{"compound": "tetragonal CuAl3As2Se2", "space_group": "P-4m2, #115", "method": "r2SCAN shifted to the HSE06 gap", "refractive index at 589 nm (across c)": 2.90, "refractive index at 589 nm (along c)": 2.92}
{"compound": "trigonal Mg2In2S5", "space_group": "P-3m1, #164", "method": "r2SCAN+rVV10 shifted to the HSE06 gap", "refractive index at 589 nm (across c)": 2.40, "refractive index at 589 nm (along c)": 2.62}